First-principles data

## BaNb₃O₈ [C2/m, #12]
r2SCAN results
mean distance from the Nb site to its first shell of neighbours: 1.925 Å

## Y2Nb2CSi2 [C2/m]
r2SCAN results
mean distance from the Nb site to its first shell of neighbours: 2.076 Å

## Nb₅Rh [C2/m, #12]
r2SCAN results
mean distance from the Nb site to its first shell of neighbours: 2.982 Å